{"formula": "low-cristobalite SiO2(101) (single-silanol coverage: 4.9 nm⁻²)", "case": "band of the Si-O stretch of OH bonded to Si (mixed with the bend of OH bonded to Si; motion of the slab's own bonds; 9 modes per cell) at the reacting site before the step O-H* + Hf(OiPr)4 → O-Hf(OiPr)3* + iPrOH, slab model with a cell area of 1.6 nm²", "xc": "GGA-PBEsol", "mean length of the stretching bonds [Å]": 1.641}